OH-terminated amorphous Al2O3 (7.2 OH nm⁻²), tricarbonyl(cycloheptatriene)molybdenum adsorbed on a full inhibitor layer of bis(dimethylamino)dimethylsilane (bound by SiMe2(NMe2)2 + H* → SiC4H12N* + C2H7N; 1.8 per nm²), less one molecule per cell,, 1.11 nm² cell / r²SCAN+rVV10 (remark: not checked against measurements; includes a rearrangement of the surface; one patch of a glass that a learned potential made; the slab has a lower form) / ΔE_ads for the molecularly adsorbed state (negative = stable) -1.14 eV
SiH3I adsorbed on Si-terminated NbSi2(10-12) / optB88-vdW//rev-vdW-DF2 (remark: the same calculation in rev-vdW-DF2 missed its lab check; some starts fell apart, so it may be short-lived) / chemisorption or physisorption energy (negative if bound) -0.53 eV / reaction energy to form it from the gases SiH4, HI and H2 -1.20 eV